First-principles data

Task: estimate the SOGGA result for Mo<sub>2</sub>Zn<sub>9</sub>Al<sub>3</sub> (space group P-3m1).
Answer: DOS within ~0.4 eV of E<sub>F</sub> 0.274 states/eV per atom